DFT results

Compound, Symmetry, Case, Method, Remark, Result
organosilicate glass (SiCOH) with two methyl groups to three Si (modelled as Si27C18O45H54), -, "reaction Si-CH3 + H2 → Si-H + CH4 of one molecule with one Si-CH3 bond, at one 1.84 Å bond picked for a low product, with the attacked Si bonded to 3 O and 1 C, and the leaving C to 3 H and 1 Si at angles of 107°, 112° and 113° to the bond, with the molecule beside it, before it reacts", r2SCAN+rVV10, the glass is a bond-switching model, Bader charge on the attacked Si atom 3.15 e; Bader charge on the leaving C atom -0.77 e; partial charge (Bader) on the attacking H of the molecule 0.00 e; transferred-H Bader charge -0.01 e
otherwise H-covered Si(110), -, "band of the Si-Cl stretch of Cl bonded to Si (one mode per cell) at the reacting site before the step SiH2Cl* → SiH* + HCl(g) (at two bonded surface atoms (Ge-SiH2Cl and Ge-H)), 1.3 nm² cell", DFT (PBEsol), -, average length of the bonds undergoing the stretching vibration 2.071 Å
"hydroxylated α-cristobalite SiO2(101) (single silanols, 4.9 OH/nm²)", -, "C atom (in C16H41HfN4; bonded to 3 H and C; 3.0 Å above the adsorbate-free surface's top heavy atom; one of 7 alike) of reacted Hf(NEt2)4 (turned into C16H41HfN4 (with H from the slab, on O)), surface coverage 0.61 nm⁻²", r2SCAN ΔSCF on r2SCAN+rVV10 geometries, "its lab check passed, but had no case like this; other products may be lower", C 1s XPS binding energy referred to the vacuum level of the surface before adsorption and calibrated to a single measured peak 289.78 eV
LaNiSn2, Cmcm, "r2SCAN structure, axes a < c < b", DFT (PBEsol), -, G/A (ballistic) across (111) 0.438 ×10¹⁵ S/m²